First-principles data

When CaMgZn2Al (I-4m2) (-0.75% biaxial strain in the (001) plane) is calculated with PET-OMat-S (machine-learned potential), the lowest ω_opt(Γ) (< 0 if imaginary) is 108.4 cm^-1.